Computed values

formula	symmetry	case	functional	remark	result
MnTaTi	-	film with its surfaces parallel to the (110) planes, approximately 11 Å thick, with Fe on the outermost Mn sites	GGA-PBEsol	-	N(E) within ~0.2 eV of E$_F$ 0.863 states/eV per atom
MnBaP (100) surface	No. 129	t$_{film}$ = 9.4 Å	GGA-PBEsol	-	N(E) within ~0.2 eV of E$_F$ 0.757 states/eV per atom; spin polarization P close to the Fermi level -17.49 %; maximum atom-resolved spin moment 2.190 Bohr magnetons
Mo$_2$TaTi (001) surface	No. 63	t$_{film}$ = 6.7 Å	WC	-	N(E) within ~0.2 eV of E$_F$ 1.062 states/eV per atom
ZnCu$_6$ (10$\bar{1}$1) surface	No. 148	t$_{film}$ = 4.2 Å	r2SCAN+D3(BJ)	-	N(E) within ~0.2 eV of E$_F$ 0.317 states/eV per atom
Cu$_2$AgCo$_3$ (11$\bar{2}$0) surface	No. 156	t$_{film}$ = 6.4 Å	r²SCAN	-	N(E) within ~0.2 eV of E$_F$ 0.572 states/eV per atom; spin polarization P close to the Fermi level -54.19 %; maximum atom-resolved spin moment 2.120 Bohr magnetons
Pt2CuIn4	R-3m	(10-11) surface, 11.0 Å film	r2SCAN+SOC	-	N(E) within ~0.2 eV of E$_F$ 0.392 states/eV per atom
Zn$_2$Pd$_6$B	-	film with its surfaces parallel to the (111) planes, around 9 Å in thickness, indices relative to the ordered structure's axes	r²SCAN	doubtful	N(E) within ~0.2 eV of E$_F$ 0.246 states/eV per atom
YAuSi	P-62m	(10-10) surface, 18.0 Å film	r2SCAN+rVV10+SOC	-	N(E) within ~0.2 eV of E$_F$ 0.247 states/eV per atom
Rh$_3$MnTi$_4$ (110) surface	No. 123	t$_{film}$ = 8.4 Å	GGA-PBEsol	-	N(E) within ~0.2 eV of E$_F$ 0.929 states/eV per atom
Pd$_3$V$_2$ (110) surface	No. 63	t$_{film}$ = 8.9 Å	MS-B86bl	-	N(E) within ~0.2 eV of E$_F$ 1.024 states/eV per atom
Pt$_4$BaSi$_4$	No. 87	-	r²SCAN	-	N(E) within ~0.2 eV of E$_F$ 0.237 states/eV per atom
Ga$_3$NiRh$_2$Hf$_3$ (10$\bar{1}$0) surface	No. 189	t$_{film}$ = 6.1 Å	r²SCAN	doubtful	N(E) within ~0.2 eV of E$_F$ 0.836 states/eV per atom